ordered Rb₀.₅Na₀.₅LiO [Pmn2₁, orthorhombic], +1.2% uniaxial strain along [001] by DFT-PBEsol -> mean electron effective mass 0.45 m_e
Co₂PtRuSi₈ [P4/mmm, tetragonal] by DFT-PBE -> density of states within about 0.4 eV of the Fermi level 0.334 states/eV per atom
Na3Ag2 [P4/mmm], +1.5% shear strain between [100] and [001] by DFT-PBEsol -> mean distance to the nearest neighbour 3.069 Å, shortest distance from Ag to its first shell of neighbours 2.966 Å, longest distance from Ag to its first shell of neighbours 3.163 Å
AuMn [C2/m, monoclinic], -0.5% biaxial strain in the (100) plane by rSCAN -> density of states within about 0.4 eV of the Fermi level 0.490 states/eV per atom, largest spin moment on one atom 3.977 μB; vs measured: unstrained AuMn (CsCl type, tetragonally distorted at room temperature, P4/mmm): ordered moment 4.6 μB (for Mn, extrapolated to 0 K)
hexagonal InN by HSEsol -> calculated band gap 0.51 eV; vs measured: band gap 0.7 eV (300 K, direct)
2H-MoTe₂ [P6₃/mmc, hexagonal] by rVV10 -> mean electron effective mass 0.54 m_e
ordered Sc₀.₅Al₀.₅N [P2/m, monoclinic] by DFT-PBEsol -> mean electron effective mass 0.30 m_e
CoMo₂S₄ [C2/m, monoclinic], +0.5% biaxial strain in the (001) plane by DFT-PBEsol -> density of states within about 0.2 eV of the Fermi level 0.515 states/eV per atom, energy relative to the unstrained cell 0.520 meV/atom, mean in-plane stress, positive in tension 1.211 GPa
Mo4S3Se5 [Pm] by HSE06@PBE -> calculated band gap 1.19 eV
ordered GaSe₀.₆₂₅S₀.₃₇₅ [P3m1, trigonal], -4.5% biaxial strain in the (0001) plane by PBE+D3(BJ) -> strain normal to the (0001) plane 2.562 %
AuBr₂Na [R3̄m, rhombohedral] by DFT-PBEsol -> mean electron effective mass 0.24 m_e
ordered Hf₁.₅Ti₀.₅NbN₃ [P3̄m1, trigonal] by DFT (r2SCAN) -> lattice constant a 3.144 Å, lattice constant c 15.37 Å, density 10.77 g/cm³, mean distance to the nearest neighbour 2.208 Å